Simulation summary

At the HSE level, Ti₂Ta₃ (C2/m) shows a lowest optical phonon at the zone centre (negative if imaginary) of -92.82 cm⁻¹. At the MEAM (force field) level, L12 MnNi3 (Pm-3m) (+2% uniaxial strain along [110]) shows a lowest optical phonon at the zone centre (negative if imaginary) of 199.7 cm⁻¹. According to GGA-PBEsol, Ir₂CuAl₄ (R3̄m) (sheared by +2.25% between the [11̄00] and [112̄0] axes) has a lowest optical phonon at the zone centre (negative if imaginary) of 67.53 cm⁻¹. According to GGA-PBEsol, Sc₄AsSbBi₂ (P2/m) has a lowest optical phonon at the zone centre (negative if imaginary) of 61.15 cm⁻¹.